First-principles data

At the DD-RSH-CAM level, an Ag interstitial defect in anosovite-type Ta$_3$N$_5$ (remark: a lower state may be missing; a charge may not be stable; a further charge may be stable; this method missed its lab check) shows a maximum stable charge state of 3 e.

According to DD-RSH-CAM, a Ca dopant on a B site in monoclinic Al7 B1 N8 (Cm, #8) (an ordered alloy) (remark: a further charge may be stable; this method missed its lab check) has a maximum stable charge state of 1 e and a minimum stable charge state of -1 e.

According to r2SCAN with HSE06 band edges, a K interstitial defect in Hf1 O4 Zr1 (Cmmm, #65) (remark: a lower state may be missing; the carriers may be the host's own; a further charge may be stable) has a maximum stable charge state of 1 e and a minimum stable charge state of 0.00 e.

At the r2SCAN with HSE06 band edges level, Be on Ti's site in cubic SrTiO3 (Pm-3m) (remark: a further charge may be stable) shows a maximum stable charge state of 2 e and a minimum stable charge state of -2 e.

At the HSE level, interstitial Ru in Ga7AlAs8 (F-43m) (an ordered alloy) (remark: a lower state may be missing; a charge may not be stable; this method missed its lab check) shows a maximum stable charge state of 2 e.

At the HSE level, a Ni interstitial defect in rhombohedral Bi$_2$Se$_3$ (R$\bar{3}$m, #166) (remark: a lower state may be missing; a further charge may be stable; this method missed its lab check) shows a maximum stable charge state of 2 e and a minimum stable charge state of 0.00 e.

According to DD-RSH-CAM, a Na dopant on a Pb site in tetragonal PbTiO$_3$ (P4mm, #99) (remark: a charge may not be stable; a further charge may be stable; this method missed its lab check) has a maximum stable charge state of 1 e.

According to DD-RSH-CAM, a Ti interstitial defect in 2H-MoTe$_2$ (P6$_3$/mmc, #194) (remark: a lower state may be missing; a charge may not be stable; this method missed its lab check) has a maximum stable charge state of 2 e and a minimum stable charge state of -2 e.

At the HSE level, interstitial C in Mg3CdTe4 (P-43m) (an ordered alloy) (remark: a lower state may be missing; a charge may not be stable; this method missed its lab check) shows a maximum stable charge state of 3 e.

According to r2SCAN with HSE06 band edges, a Hf dopant on an Al site in luzonite Ga$_3$AlAs$_4$ (P$\bar{4}$3m, #215) (an ordered alloy) (remark: this method missed its lab check) has a maximum stable charge state of 1 e and a minimum stable charge state of 0.00 e.

At the HSE level, a Na dopant on a Ga site in α-Ga$_2$O$_3$ (remark: a further charge may be stable) shows a maximum stable charge state of 2 e.

At the DD-RSH-CAM level, a Sn dopant on an Al site in cubic Al3 In1 P4 (P$\bar{4}$3m, #215) (an ordered alloy) (remark: a further charge may be stable; this method missed its lab check) shows a maximum stable charge state of 1 e and a minimum stable charge state of 0.00 e.